Calculated properties

tetragonal HfO2(001)/InBO3(10-14) heterojunction; r²SCAN+rVV10 with HSE06 band edges; hole barrier from HfO2 into InBO3 -0.607 eV; electron barrier from InBO3 into HfO2 0.938 eV
ZrSiO4(100)/YPO4(100) heterojunction; r²SCAN+rVV10 with HSE06 band edges; hole barrier from ZrSiO4 into YPO4 0.0690 eV; electron barrier from YPO4 into ZrSiO4 -1.31 eV
P41212 SiO2(001) on Ia-3 Sc2O3(100), fit 2; r²SCAN+rVV10 with HSE06 band edges; hole barrier from SiO2 into Sc2O3 -0.107 eV; electron barrier from Sc2O3 into SiO2 1.76 eV
AgScSe2(10-10)/GaSe(0001) (P63/mmc) heterojunction; r²SCAN+rVV10 with HSE06 band edges; hole barrier from AgScSe2 into GaSe -0.354 eV; electron barrier from GaSe into AgScSe2 -0.797 eV
SrO(100)/SrBr2(001) heterojunction; r²SCAN+rVV10 with HSE06 band edges; hole barrier from SrO into SrBr2 1.30 eV; electron barrier from SrBr2 into SrO 0.571 eV
Fm-3m CaF2(111) on R-3m RbDyO2(10-14); r²SCAN+rVV10 with HSE06 band edges (remark: 4f levels left out); hole barrier from CaF2 into RbDyO2 -3.58 eV; electron barrier from RbDyO2 into CaF2 0.872 eV
Fm-3m CaS(100) on Fd-3m Ge(100), fit 2; r²SCAN+rVV10 with HSE06 band edges; hole barrier from CaS into Ge -2.31 eV; electron barrier from Ge into CaS 0.411 eV
Pm-3m SrTiO3(100) on I4/mcm RbN3(001); r²SCAN+rVV10 with HSE06 band edges; hole barrier from SrTiO3 into RbN3 -0.366 eV; electron barrier from RbN3 into SrTiO3 -2.59 eV
KF(100)/As2O5(100) heterojunction; r²SCAN+rVV10 with HSE06 band edges; hole barrier from KF into As2O5 -0.848 eV; electron barrier from As2O5 into KF 3.76 eV
CsH(100)/BiGaO3(100) heterojunction; r²SCAN+rVV10 with HSE06 band edges; hole barrier from CsH into BiGaO3 1.32 eV; electron barrier from BiGaO3 into CsH 1.60 eV
KCl(100)/CsGeI3(11-20) heterojunction; r²SCAN+rVV10 with HSE06 band edges; hole barrier from KCl into CsGeI3 -2.13 eV; electron barrier from CsGeI3 into KCl 3.40 eV
NaI(100)/Cu3PSe4(010) heterojunction; r²SCAN+rVV10 with HSE06 band edges; hole barrier from NaI into Cu3PSe4 -1.31 eV; electron barrier from Cu3PSe4 into NaI 2.08 eV